(010)-oriented monoclinic Zn3Cu2Au4 surface (space group C2/m), 3.8 Å film; r²SCAN; ⟨dNN⟩: 2.539 Å; film thickness measured between the outermost atomic centers: 2.966 Å; shortest interatomic distance: 2.432 Å
(110)-oriented tetragonal Cu4AuSc5 surface (space group P4/mmm), 9.2 Å film; r²SCAN; ⟨dNN⟩: 2.659 Å; film thickness measured between the outermost atomic centers: 7.217 Å; shortest interatomic distance: 2.620 Å
TiNbSi (space group P-62m), (10-10) surface, 11.7 Å film; r²SCAN; ⟨dNN⟩: 2.571 Å; film thickness measured between the outermost atomic centers: 10.25 Å; shortest interatomic distance: 2.495 Å
(100)-oriented tetragonal Ga2In2Mg surface (space group P4/mbm), 10.8 Å film; r²SCAN; ⟨dNN⟩: 2.807 Å; film thickness measured between the outermost atomic centers: 9.573 Å; shortest interatomic distance: 2.646 Å
(100)-oriented tetragonal PtK2RbO4 surface (space group I-4m2), 6.3 Å film; r²SCAN; ⟨dNN⟩: 2.170 Å; film thickness measured between the outermost atomic centers: 4.842 Å; shortest interatomic distance: 1.849 Å
(11-20)-oriented trigonal InAg3Mg2 surface (space group P-3m1), 4.7 Å film; r²SCAN; ⟨dNN⟩: 2.833 Å; film thickness measured between the outermost atomic centers: 2.641 Å; shortest interatomic distance: 2.819 Å
(100)-oriented orthorhombic Cu2O surface (space group Cmcm), 11.0 Å film; HSE06; ⟨dNN⟩: 1.844 Å; film thickness measured between the outermost atomic centers: 10.08 Å; shortest interatomic distance: 1.816 Å
(311)-oriented L12 Co3V surface, 5.2 Å film; PBEsol (remark: doubtful); ⟨dNN⟩: 2.368 Å; film thickness measured between the outermost atomic centers: 4.041 Å; shortest interatomic distance: 2.326 Å
(010)-oriented monoclinic Sc3TeSe surface (space group P21/m), 3.9 Å film; r²SCAN; ⟨dNN⟩: 2.805 Å; film thickness measured between the outermost atomic centers: 3.321 Å; shortest interatomic distance: 2.666 Å
(100)-oriented tetragonal Al4CoRu3 surface (space group I4/mmm), 10.4 Å film; r²SCAN; ⟨dNN⟩: 2.520 Å; film thickness measured between the outermost atomic centers: 8.328 Å; shortest interatomic distance: 2.466 Å
(010)-oriented orthorhombic CrIn2TeO8 surface (space group Cmmm), 10.3 Å film; r²SCAN; ⟨dNN⟩: 1.946 Å; film thickness measured between the outermost atomic centers: 9.387 Å; shortest interatomic distance: 1.829 Å
(001)-oriented orthorhombic Zn3Zr2 surface (space group Cmcm), 6.3 Å film; r²SCAN; ⟨dNN⟩: 2.649 Å; film thickness measured between the outermost atomic centers: 4.413 Å; shortest interatomic distance: 2.485 Å
Zr5MoRh4 (space group P4/mmm), (110) surface, 7.0 Å film; r²SCAN; ⟨dNN⟩: 2.745 Å; film thickness measured between the outermost atomic centers: 4.756 Å; shortest interatomic distance: 2.645 Å
(010)-oriented monoclinic Al3Ag3Co2 surface (space group Cm), 5.7 Å film; PBEsol; ⟨dNN⟩: 2.445 Å; film thickness measured between the outermost atomic centers: 6.187 Å; shortest interatomic distance: 2.264 Å
Ni4Pt2Co, slab cut parallel to the (100) plane, about 8 Å thick (on the ordered crystal's own axes), with Au for the outermost Pt; PBEsol; ⟨dNN⟩: 2.472 Å; separation of the outermost nuclei along the surface normal: 7.939 Å; distance from a substituted site to the nearest host atom in the film: 2.593 Å
(010)-oriented monoclinic Sn5SrTe6 surface (space group C2/m), 13.5 Å film; r²SCAN; ⟨dNN⟩: 3.009 Å; film thickness measured between the outermost atomic centers: 11.68 Å; shortest interatomic distance: 2.910 Å
(001)-oriented orthorhombic NiScP surface (space group Pnma), 3.5 Å film; r²SCAN; ⟨dNN⟩: 2.299 Å; film thickness measured between the outermost atomic centers: 2.401 Å; shortest interatomic distance: 2.139 Å
(11-20)-oriented trigonal AlGa2Ni2 surface (space group P-3m1), 6.0 Å film; r²SCAN; ⟨dNN⟩: 2.390 Å; film thickness measured between the outermost atomic centers: 4.111 Å; shortest interatomic distance: 2.352 Å
(100)-oriented monoclinic SnPt5 surface (space group C2/m), 16.7 Å film; r²SCAN; ⟨dNN⟩: 2.721 Å; film thickness measured between the outermost atomic centers: 15.08 Å; shortest interatomic distance: 2.671 Å
rhombohedral ScBr3 (space group R-3), freestanding sheet, 1 layer; r2SCAN+D3(BJ); ⟨dNN⟩: 2.649 Å; separation of the outermost nuclei along the surface normal: 3.054 Å; lattice parameter a: 6.690 Å
(001)-oriented monoclinic Y2SrF8 surface (space group C2), 10.3 Å film; HSE06; ⟨dNN⟩: 2.214 Å; film thickness measured between the outermost atomic centers: 9.913 Å; shortest interatomic distance: 2.100 Å
Sc2ZrO (space group Cmmm), (100) surface, 7.2 Å film; r²SCAN; ⟨dNN⟩: 2.227 Å; film thickness measured between the outermost atomic centers: 5.048 Å; shortest interatomic distance: 2.164 Å
trigonal Cr2MnO8 (space group P-3), freestanding sheet, 1 layer; r2SCAN+rVV10; ⟨dNN⟩: 1.649 Å; separation of the outermost nuclei along the surface normal: 6.382 Å; lattice parameter a: 4.941 Å
(110)-oriented tetragonal In4Pd5Zr surface (space group P4/mmm), 4.7 Å film; r²SCAN; ⟨dNN⟩: 2.737 Å; film thickness measured between the outermost atomic centers: 2.900 Å; shortest interatomic distance: 2.677 Å
low-temperature CrI3, freestanding sheet, 2 layers; rVV10; ⟨dNN⟩: 2.756 Å; separation of the outermost nuclei along the surface normal: 9.790 Å; mean interlayer distance: 6.618 Å
Mg4Rh2SnGe (space group P-6m2), (11-20) surface, 8.8 Å film; r²SCAN; ⟨dNN⟩: 2.609 Å; film thickness measured between the outermost atomic centers: 7.795 Å; shortest interatomic distance: 2.348 Å
Ca2PtAu (space group Amm2), (010) surface, 7.8 Å film; r²SCAN; ⟨dNN⟩: 2.823 Å; film thickness measured between the outermost atomic centers: 5.880 Å; shortest interatomic distance: 2.758 Å
(11-20)-oriented trigonal ZnPd2Mg6 surface (space group P-3m1), 9.2 Å film; r²SCAN; ⟨dNN⟩: 2.692 Å; film thickness measured between the outermost atomic centers: 7.407 Å; shortest interatomic distance: 2.547 Å
(11-20)-oriented rhombohedral AlGa4N2As3 surface (space group R3m), 3.7 Å film; PBEsol; ⟨dNN⟩: 2.112 Å; film thickness measured between the outermost atomic centers: 2.931 Å; shortest interatomic distance: 1.809 Å
(100)-oriented tetragonal PuOCl surface (space group P4/nmm), 3.9 Å film; PBEsol; ⟨dNN⟩: 2.402 Å; film thickness measured between the outermost atomic centers: 3.069 Å; shortest interatomic distance: 2.182 Å
Mn2Co3Si (space group Cmmm), (010) surface, 6.0 Å film; PBEsol; ⟨dNN⟩: 2.359 Å; film thickness measured between the outermost atomic centers: 4.107 Å; shortest interatomic distance: 2.288 Å
(0001)-oriented hexagonal Ru3Cr surface (space group P63/mmc), 6.3 Å film; PBEsol; ⟨dNN⟩: 2.513 Å; film thickness measured between the outermost atomic centers: 4.058 Å; shortest interatomic distance: 2.483 Å